{"compound": "MoNiP2", "space_group": "P-3m1", "system": "-1.6% biaxial strain in the (0001) plane", "method": "PBEsol", "strain normal to the (0001) plane [%]": 1.409}